DFT results

Sc5Sb4S in I4/mmm
functional: r2SCAN
calculated density: 5.15 g/cm3
energy above the convex hull of competing phases: 55 meV atom⁻¹
atomization energy per atom: 4.60 eV atom⁻¹
DOS at EF: 0.26 per eV per atom

Bi8Se3 in R-3m
functional: r²SCAN+rVV10
calculated density: 8.87 g/cm3
energy above the convex hull of competing phases: 7 meV atom⁻¹
atomization energy per atom: 2.76 eV atom⁻¹
DOS at EF: 0.06 per eV per atom